Calculated properties

| formula | space group | system | method | remark | result |
|---|---|---|---|---|---|
| KNaMnH₆ | P4₂/mmc, tetragonal | - | PET-OMat-S (machine-learned potential) | - | highest zone-centre vibration of the computed cell 1736 cm⁻¹; energy relative to the F-43m order -0.447 meV/atom |
| Ag2HgSnS3Se | Pm | - | SevenNet-0 (machine-learned potential) | - | highest zone-centre vibration of the computed cell 303.8 cm⁻¹; energy relative to the Cm order 54.33 meV/atom |
| AuAlSnSe4 | C2 | C2 order | SevenNet-0 (machine-learned potential) | - | highest zone-centre vibration of the computed cell 319.3 cm⁻¹; energy relative to the I-4 order -5.468 meV/atom |
| Sn₂CuTe₂F₂ | P4̄m2, tetragonal | - | SevenNet-l3i5 (machine-learned potential) | - | highest zone-centre vibration of the computed cell 206.9 cm⁻¹ |
| Mg₄SSe₂Te | Aem2, orthorhombic | - | N12 | - | highest zone-centre vibration of the computed cell 323.0 cm⁻¹; median energy of the optical transitions 5.924 eV; energy relative to the I-42m order 6.371 meV/atom |
| Cu₂ZnZrSe₄ | Ama2, orthorhombic | - | PET-OMat-S (machine-learned potential) | - | highest zone-centre vibration of the computed cell 241.3 cm⁻¹; energy relative to the I-42m order -1.432 meV/atom |
| CaPdAgSn₂ | C2, monoclinic | - | SevenNet-l3i5 (machine-learned potential) | - | highest zone-centre vibration of the computed cell 174.4 cm⁻¹; energy relative to the I-4m2 order -32.49 meV/atom |
| LaRh₂Si₂ | I4/mmm, tetragonal | on the lattice of URh2Si2 | PET-OMat-S (machine-learned potential) | - | highest zone-centre vibration of the computed cell 411.9 cm⁻¹ |
| CrPd₂Ni | I4̄m2, tetragonal | - | SevenNet-l3i5 (machine-learned potential) | - | highest zone-centre vibration of the computed cell 236.6 cm⁻¹ |
| Cu3SbSe4 | Pc | - | PET-OMat-S (machine-learned potential) | - | highest zone-centre vibration of the computed cell 213.9 cm⁻¹; energy relative to the I-42m order 51.62 meV/atom |
| SnSiO₄ | P312, trigonal | P312 order with 88% unlike pairs | MACE-MPA-0+D3(BJ) (machine-learned potential) | - | highest zone-centre vibration of the computed cell 1146 cm⁻¹; energy relative to the P63 order -3.290 meV/atom |
| BaSrHfS₄ | Cmcm, orthorhombic | - | SevenNet-0 (machine-learned potential) | - | highest zone-centre vibration of the computed cell 438.6 cm⁻¹; energy relative to the I4mm order 0.338 meV/atom |
| RuPd₃Ir₂Si₃ | Cm, monoclinic | - | PET-OMat-S (machine-learned potential) | - | highest zone-centre vibration of the computed cell 399.6 cm⁻¹; energy relative to the Amm2 order 2.444 meV/atom |
| As₂S₂Se | Pnnm, orthorhombic | - | PET-OMAD-S+D3(BJ) (machine-learned potential) | doubtful | highest zone-centre vibration of the computed cell 271.5 cm⁻¹ |
| Ti2MnCdC | P4/mmm | - | GAM | - | highest zone-centre vibration of the computed cell 735.8 cm⁻¹ |
| RbMoTeO6 | P-31c | - | SevenNet-0 (machine-learned potential) | - | highest zone-centre vibration of the computed cell 687.0 cm⁻¹; energy relative to the P312 order 0.102 meV/atom |
| NaLuRhSb | P4̄2m, tetragonal | - | PET-MAD-S 1.6 (machine-learned potential) | - | highest zone-centre vibration of the computed cell 282.1 cm⁻¹; energy relative to the F-43m order 85.34 meV/atom |
| Au₃AgIn₃Sb₂ | C222₁, orthorhombic | - | PET-OMAD-S (machine-learned potential) | - | highest zone-centre vibration of the computed cell 163.5 cm⁻¹; energy relative to the I-4m2 order -7.705 meV/atom |
| manganese diphosphide | P6/mmm, hexagonal | - | PET-OMat-S (machine-learned potential) | not the ground state | highest zone-centre vibration of the computed cell 285.9 cm⁻¹ |
| Ta2Ni3PdAu2 | I212121 | - | EAM (force field) | - | highest zone-centre vibration of the computed cell 222.9 cm⁻¹; energy relative to the C222 order 10.32 meV/atom |
| CdPb3SSe3 | Imm2 | Imm2 order with 50% unlike pairs | SevenNet-l3i5 (machine-learned potential) | - | highest zone-centre vibration of the computed cell 185.5 cm⁻¹; energy relative to the Amm2 order 6.577 meV/atom |
| WRh | Amm2, orthorhombic | - | MACE-MPA-0 (machine-learned potential) | - | highest zone-centre vibration of the computed cell 193.1 cm⁻¹ |
| CoAu₂CuGe₂ | Immm, orthorhombic | - | PET-OMat-S (machine-learned potential) | - | highest zone-centre vibration of the computed cell 202.7 cm⁻¹ |
| NpAl₃ | Pm3̄m, cubic | - | SevenNet-l3i5 (machine-learned potential) | - | highest zone-centre vibration of the computed cell 213.0 cm⁻¹ |
| Sr₂ZrPbO₆ | Pmma, orthorhombic | - | MACE-MPA-0+D3(BJ) (machine-learned potential) | - | highest zone-centre vibration of the computed cell 689.6 cm⁻¹; energy relative to the C2/m order 5.106 meV/atom |
| TiOsPb | Cmcm, orthorhombic | - | PET-OMat-S (machine-learned potential) | - | highest zone-centre vibration of the computed cell 257.3 cm⁻¹ |
| PuAl₃ | Pm3̄m, cubic | +4.5% biaxial strain in the (001) plane, other dimensions held | MACE-MPA-0 (machine-learned potential) | - | highest zone-centre vibration of the computed cell 202.6 cm⁻¹; energy relative to the unstrained cell 40.08 meV/atom; mean in-plane stress, positive in tension 6.569 GPa |
| Ag2MnGaSe4 | Ama2 | - | SevenNet-0 (machine-learned potential) | - | highest zone-centre vibration of the computed cell 232.3 cm⁻¹; energy relative to the I-4 order 13.94 meV/atom |
| Nb₂IrCo | R3̄m, rhombohedral | - | GGA-PBEsol | - | highest zone-centre vibration of the computed cell 179.5 cm⁻¹; largest spin moment on one atom 1.226 μB; spin polarisation near the Fermi level 1.10 % |
| CsRbSnI₆ | P4₂/mmc, tetragonal | - | PET-OMat-S (machine-learned potential) | - | highest zone-centre vibration of the computed cell 150.4 cm⁻¹ |
| HfMo₂CrN₄ | P6̄m2, hexagonal | P-6m2 order with 14% unlike pairs | SevenNet-0 (machine-learned potential) | - | highest zone-centre vibration of the computed cell 672.4 cm⁻¹; energy relative to the P3m1 order -3.750 meV/atom |
| Na₂Bi₂O₂SSe | Cmm2, orthorhombic | Cmm2 order | SevenNet-0 (machine-learned potential) | - | highest zone-centre vibration of the computed cell 444.8 cm⁻¹; energy relative to the P4mm order 1.362 meV/atom |